{"compound": "ordered Mg₀.₂₅Cd₀.₇₅Te", "space_group": "Amm2", "method": "r2SCAN+SOC", "undoped conductivity over relaxation time (a, 900 K) [×10¹⁸ per Ω m s]": 0.0013, "undoped conductivity over relaxation time (b, 900 K) [×10¹⁸ per Ω m s]": 0.0012, "undoped conductivity over relaxation time (c, 900 K) [×10¹⁸ per Ω m s]": 0.0012}
{"compound": "AgTaF₆", "space_group": "R3̄", "system": "holes", "method": "r2SCAN+SOC", "remark": "The holes are so heavy that they may hop rather than move in bands, which the calculation assumes", "Seebeck coefficient at 900 K (doping 1e+18 per cm³) [μV/K]": 889, "Seebeck coefficient at 900 K (doping 1e+19 per cm³) [μV/K]": 690, "Seebeck coefficient at 900 K (doping 1e+20 per cm³) [μV/K]": 492, "Seebeck coefficient at 900 K (doping 1e+21 per cm³) [μV/K]": 291}
{"compound": "alpha-TeO₂", "method": "r2SCAN meta-GGA", "band gap's slope at 300 K (by vibrations at a fixed lattice) [meV/K]": -0.80, "band gap's zero point shift (by vibrations at a fixed lattice) [meV]": -413, "band gap's shift at 300 K (by vibrations at a fixed lattice) [meV]": -562}
{"compound": "MgVSi₂O₆", "space_group": "C2/c", "method": "HSE06 hybrid DFT", "electronic permittivity": 2.90, "refractive index": 1.70, "birefringence": 0.016, "reflectance below the gap": 0.068, "electronic polarisability [Å³ per formula unit]": 10.3}
{"compound": "Sn₂O₃", "space_group": "R3̄", "method": "r2SCAN+rVV10", "vibrational free energy (50 K) [meV/atom]": 61, "vibrational free energy (100 K) [meV/atom]": 59, "vibrational free energy (200 K) [meV/atom]": 47, "vibrational free energy (298 K) [meV/atom]": 28, "vibrational free energy (600 K) [meV/atom]": -67, "vibrational free energy (1000 K) [meV/atom]": -250}
{"compound": "double perovskite Ba₂MgUO₆", "system": "electron transport", "method": "HSE06+SOC", "remark": "The electrons are so heavy that they may hop rather than move in bands, which the calculation assumes", "Seebeck coefficient at 900 K (doping 1e+18 per cm³) [μV/K]": -821, "Seebeck coefficient at 900 K (doping 1e+19 per cm³) [μV/K]": -626, "Seebeck coefficient at 900 K (doping 1e+20 per cm³) [μV/K]": -427, "Seebeck coefficient at 900 K (doping 1e+21 per cm³) [μV/K]": -223}
{"compound": "η-TiNi3", "space_group": "P63/mmc", "system": "holes", "method": "r2SCAN+SOC", "remark": "The undoped crystal's own electrons and holes change the coefficient by 10 μV/K or more up to 10²¹ per cm³ at 300 K, up to 10²¹ at 600 K and up to 10²¹ at 900 K, and the second set's often at heavier doping and lower temperature too. Those values, of which some even have their sign reversed, hang on the overlap, and on giving electrons and holes the same relaxation time. HSE06 gives these bands no gap", "Seebeck coefficient at 300 K (doping 1e+18 per cm³) [μV/K]": -2, "Seebeck coefficient at 300 K (doping 1e+19 per cm³) [μV/K]": -2, "Seebeck coefficient at 300 K (doping 1e+20 per cm³) [μV/K]": -2, "Seebeck coefficient at 300 K (doping 1e+21 per cm³) [μV/K]": 5}
{"compound": "luneburgite Mg₃[BPO₄(OH)₃]₂·6H₂O", "system": "electron transport", "method": "HSE06+SOC", "Seebeck coefficient at 300 K (doping 1e+18 per cm³) [μV/K]": -409, "Seebeck coefficient at 300 K (doping 1e+19 per cm³) [μV/K]": -218, "Seebeck coefficient at 300 K (doping 1e+20 per cm³) [μV/K]": -71}